La4Ni4FeRu3Al8 (I-42m, tetragonal)
functional: SevenNet-l3i5 (machine-learned potential)
G_VRH: 25.14 GPa
Young's modulus (Voigt–Reuss–Hill average): 69.44 GPa
max. Γ phonon freq. (computed cell): 351.9 1/cm
E_mix (ref. LaNiRuAl2 and LaNiFeAl2, both P4/nmm): 7.198 meV atom⁻¹
isotropic Poisson ratio (VRH): 0.381
polycrystalline longitudinal sound velocity: 4.562 km s⁻¹

Ni6Cu4AlGa (C2/m, monoclinic)
functional: SevenNet-l3i5 (machine-learned potential)
G_VRH: 33.06 GPa
Young's modulus (Voigt–Reuss–Hill average): 92.94 GPa
max. Γ phonon freq. (computed cell): 328.0 1/cm
isotropic Poisson ratio (VRH): 0.406
polycrystalline longitudinal sound velocity: 4.939 km s⁻¹
transverse acoustic velocity v_T in polycrystalline form: 1.967 km s⁻¹

Cs2ZrCl4Br2 (C2/m, monoclinic)
functional: GGA-PBEsol
G_VRH: 5.43 GPa
Young's modulus (Voigt–Reuss–Hill average): 14.15 GPa
isotropic Poisson ratio (VRH): 0.303
polycrystalline longitudinal sound velocity: 2.244 km s⁻¹
transverse acoustic velocity v_T in polycrystalline form: 1.192 km s⁻¹

MgPt4NiPd3 (Fmm2, orthorhombic)
functional: MACE-MPA-0 (machine-learned potential)
G_VRH: 66.04 GPa
Young's modulus (Voigt–Reuss–Hill average): 176.5 GPa
max. Γ phonon freq. (computed cell): 292.7 1/cm
E_mix (ref. MgPt4Pd4 and MgPt4Ni4, both I4/mmm): 2.867 meV atom⁻¹
isotropic Poisson ratio (VRH): 0.336
polycrystalline longitudinal sound velocity: 4.295 km s⁻¹

ZrRhPdAl (I-4m2, tetragonal)
functional: PET-OMat-S (machine-learned potential)
G_VRH: 22.86 GPa
Young's modulus (Voigt–Reuss–Hill average): 65.42 GPa
single-crystal elastic constant C11: 156.9 GPa
single-crystal elastic constant C12: 153.2 GPa
single-crystal elastic constant C13: 155.6 GPa
single-crystal elastic constant C33: 198.1 GPa

KBaBi (P6_3/mmc, hexagonal)
functional: PET-MAD-S 1.6 (machine-learned potential)
G_VRH: 13.74 GPa
Young's modulus (Voigt–Reuss–Hill average): 33.89 GPa
single-crystal elastic constant C11: 39.75 GPa
single-crystal elastic constant C12: 20.68 GPa
single-crystal elastic constant C13: 7.47 GPa
single-crystal elastic constant C33: 41.06 GPa

Mo2Co3RhCu2 (C222, orthorhombic)
functional: SevenNet-l3i5 (machine-learned potential)
G_VRH: 60.05 GPa
Young's modulus (Voigt–Reuss–Hill average): 166.0 GPa
max. Γ phonon freq. (computed cell): 247.3 1/cm
E_mix (ref. MoRh2Cu and MoCo2Cu, both I4/mmm): 15.35 meV atom⁻¹
isotropic Poisson ratio (VRH): 0.382
polycrystalline longitudinal sound velocity: 5.630 km s⁻¹

LaNbMnGe2 (I-4m2, tetragonal)
functional: PET-OMat-S (machine-learned potential)
G_VRH: 39.79 GPa
Young's modulus (Voigt–Reuss–Hill average): 103.2 GPa
single-crystal elastic constant C11: 113.2 GPa
single-crystal elastic constant C12: 79.89 GPa
single-crystal elastic constant C13: 61.67 GPa
single-crystal elastic constant C33: 131.1 GPa

Cu2InAlTe4 (I-42m, tetragonal)
functional: PET-OMAD-S (machine-learned potential)
G_VRH: 20.46 GPa
Young's modulus (Voigt–Reuss–Hill average): 54.22 GPa
single-crystal elastic constant C11: 68.38 GPa
single-crystal elastic constant C12: 43.99 GPa
single-crystal elastic constant C13: 43.13 GPa
single-crystal elastic constant C33: 67.85 GPa

KLi2LuSb2 (P-3m1, trigonal)
functional: PET-OMAD-S (machine-learned potential)
G_VRH: 18.50 GPa
Young's modulus (Voigt–Reuss–Hill average): 44.46 GPa
single-crystal elastic constant C11: 68.17 GPa
single-crystal elastic constant C12: 14.93 GPa
single-crystal elastic constant C13: 11.07 GPa
single-crystal elastic constant C33: 30.32 GPa

Sb6STe8 (Cm, monoclinic)
functional: PET-OMAD-S+D3(BJ) (machine-learned potential)
G_VRH: 20.22 GPa
Young's modulus (Voigt–Reuss–Hill average): 52.98 GPa
isotropic Poisson ratio (VRH): 0.310

RbAg3Te2 (C2/m, monoclinic)
functional: HSE06 hybrid DFT
G_VRH: 5.54 GPa
Young's modulus (Voigt–Reuss–Hill average): 13.89 GPa
isotropic Poisson ratio (VRH): 0.254
polycrystalline longitudinal sound velocity: 1.874 km s⁻¹
transverse acoustic velocity v_T in polycrystalline form: 1.076 km s⁻¹
Debye temperature derived from elastic moduli: 105.4 K

Ga8P4AsNSb2 (Cm)
functional: PET-OMat-S (machine-learned potential)
G_VRH: 32.16 GPa
Young's modulus (Voigt–Reuss–Hill average): 82.48 GPa
max. Γ phonon freq. (computed cell): 504.2 1/cm
E_mix (ref. Ga4P2AsSb and Ga4P2NSb, both P3m1): -5.034 meV atom⁻¹
isotropic Poisson ratio (VRH): 0.282
Vickers hardness predicted by an empirical model: 4.857 GPa

K2HgSnTe4 (I-42m)
functional: GGA-PBEsol
G_VRH: 9.60 GPa
Young's modulus (Voigt–Reuss–Hill average): 24.61 GPa
single-crystal elastic constant C11: 31.35 GPa
single-crystal elastic constant C12: 13.42 GPa
single-crystal elastic constant C13: 9.16 GPa
single-crystal elastic constant C33: 43.88 GPa

La2Cu3Pd3Al (P1)
functional: PET-OMat-S (machine-learned potential)
G_VRH: 23.21 GPa
Young's modulus (Voigt–Reuss–Hill average): 64.27 GPa
max. Γ phonon freq. (computed cell): 290.0 1/cm
isotropic Poisson ratio (VRH): 0.384
polycrystalline longitudinal sound velocity: 3.898 km s⁻¹
transverse acoustic velocity v_T in polycrystalline form: 1.689 km s⁻¹

Ba4AlIn3Sn4H4 (P3m1, trigonal)
functional: MACE-MPA-0 (machine-learned potential)
G_VRH: 23.86 GPa
Young's modulus (Voigt–Reuss–Hill average): 58.35 GPa
single-crystal elastic constant C11: 83.84 GPa
single-crystal elastic constant C12: 27.09 GPa
single-crystal elastic constant C13: 20.32 GPa
single-crystal elastic constant C33: 38.21 GPa

CoCuAl5 (R3m, rhombohedral)
functional: EAM (force field)
remark: doubtful: it relaxed to a cell whose proportions differ from the given one's by over 8%
G_VRH: 37.27 GPa
Young's modulus (Voigt–Reuss–Hill average): 98.45 GPa
single-crystal elastic constant C11: 153.3 GPa
single-crystal elastic constant C12: 71.18 GPa
single-crystal elastic constant C13: 60.03 GPa
single-crystal elastic constant C33: 137.9 GPa

Au3Ag5 (I-4m2, tetragonal)
functional: SevenNet-0 (machine-learned potential)
G_VRH: 12.84 GPa
Young's modulus (Voigt–Reuss–Hill average): 36.96 GPa
single-crystal elastic constant C11: 116.1 GPa
single-crystal elastic constant C12: 94.92 GPa
single-crystal elastic constant C13: 93.73 GPa
single-crystal elastic constant C33: 113.3 GPa

Ni3Sb (I4/mmm, tetragonal)
functional: PET-OMat-S (machine-learned potential)
G_VRH: 64.45 GPa
Young's modulus (Voigt–Reuss–Hill average): 171.2 GPa
single-crystal elastic constant C11: 235.5 GPa
single-crystal elastic constant C12: 134.9 GPa
single-crystal elastic constant C13: 131.1 GPa
single-crystal elastic constant C33: 226.1 GPa

Zr2Co (I4/mcm, tetragonal)
functional: MACE-MPA-0 (machine-learned potential)
G_VRH: 23.59 GPa
Young's modulus (Voigt–Reuss–Hill average): 66.44 GPa
single-crystal elastic constant C11: 159.0 GPa
single-crystal elastic constant C12: 125.3 GPa
single-crystal elastic constant C13: 89.07 GPa
single-crystal elastic constant C33: 164.0 GPa

Fe2CoPt7Ni4 (P4mm, tetragonal)
functional: EAM (force field)
G_VRH: 58.07 GPa
Young's modulus (Voigt–Reuss–Hill average): 159.9 GPa
single-crystal elastic constant C11: 312.7 GPa
single-crystal elastic constant C12: 153.5 GPa
single-crystal elastic constant C13: 197.3 GPa
single-crystal elastic constant C33: 235.5 GPa

NaCuCd4In2S8 (Amm2, orthorhombic)
functional: SevenNet-l3i5 (machine-learned potential)
G_VRH: 14.54 GPa
Young's modulus (Voigt–Reuss–Hill average): 39.79 GPa
max. Γ phonon freq. (computed cell): 315.2 1/cm
E_mix (ref. NaCd2InS4 and CuCd2InS4, both Fmm2): 10.90 meV atom⁻¹
isotropic Poisson ratio (VRH): 0.368
polycrystalline longitudinal sound velocity: 4.072 km s⁻¹

CsKSc2Te4 (C2/m)
functional: PET-OMat-S (machine-learned potential)
G_VRH: 16.56 GPa
Young's modulus (Voigt–Reuss–Hill average): 41.69 GPa
max. Γ phonon freq. (computed cell): 232.1 1/cm
E_mix (ref. CsScTe2 and KScTe2, both P63/mmc): 9.129 meV atom⁻¹
isotropic Poisson ratio (VRH): 0.259
polycrystalline longitudinal sound velocity: 3.334 km s⁻¹

Bi12SnO20 (I23, cubic)
functional: MACE-MPA-0+D3(BJ) (machine-learned potential)
G_VRH: 32.44 GPa
Young's modulus (Voigt–Reuss–Hill average): 81.22 GPa
single-crystal elastic constant C11: 114.2 GPa
single-crystal elastic constant C12: 24.75 GPa
single-crystal elastic constant C44: 26.10 GPa
isotropic Poisson ratio (VRH): 0.252